First-principles data

Compound  Space group  Case  Method  Electronic density of states near the Fermi level (within about 0.4 eV) [states/eV per atom]
NiSeS  P2₁3  Pd substituting for Ni (Pd_Ni), 1 in 8  r²SCAN  0.679